Calculated properties

r2SCAN meta-GGA gives Zr6MoIn5 (P2/m) an ε_2^inter(0.5 eV) of 63, an ε_2^inter(0.75 eV) of 47, an ε_2^inter(1 eV) of 37, an ε_2^inter(1.25 eV) of 30, an ε_2^inter(1.5 eV) of 24 and an ε_2^inter(2 eV) of 23.
r2SCAN meta-GGA predicts that YPd2In (Fm-3m) has an ε_2^inter(0.5 eV) of 65, an ε_2^inter(0.75 eV) of 56, an ε_2^inter(1 eV) of 30, an ε_2^inter(1.25 eV) of 14, an ε_2^inter(1.5 eV) of 6.9 and an ε_2^inter(2 eV) of 4.1.
r2SCAN meta-GGA gives Li2La2Ge3 (lithium lanthanum germanide) (No. 63) an ε_2^inter(3 eV) of 17 and an ε_2^inter(5 eV) of 9.1.
r2SCAN meta-GGA predicts that intermetallic Pd5Pt4Au (No. 123) has an ε_2^inter(3 eV) of 11 and an ε_2^inter(5 eV) of 4.3.
r2SCAN meta-GGA predicts that Pt5Zn (C2/m) has an ε_2^inter(0.5 eV) of 134, an ε_2^inter(0.75 eV) of 74, an ε_2^inter(1 eV) of 56, an ε_2^inter(1.25 eV) of 44, an ε_2^inter(1.5 eV) of 32 and an ε_2^inter(2 eV) of 20.
r2SCAN meta-GGA predicts that LuNi2B2 (lutetium nickel boride) (No. 15) has an ε_2^inter(0.5 eV) of 60, an ε_2^inter(0.75 eV) of 39, an ε_2^inter(1 eV) of 35, an ε_2^inter(1.25 eV) of 21, an ε_2^inter(1.5 eV) of 22 and an ε_2^inter(2 eV) of 16.
r2SCAN meta-GGA predicts that BaGa2Si2 (barium gallium silicide) (No. 62) has an ε_2^inter(3 eV) of 25 and an ε_2^inter(5 eV) of 8.0.
r2SCAN meta-GGA predicts that ZrTi3N4 (zirconium titanium nitride) (No. 65) has an ε_2^inter(3 eV) of 1.8 and an ε_2^inter(5 eV) of 6.8.